Simulation summary

Formula, Space group, Case, Method, Density of states within about 0.2 eV of the Fermi energy [states/eV per atom]
HfRhNiSn, F-43m, "(110) surface plane, 6.7 Å thick film", DFT (PBEsol), 0.657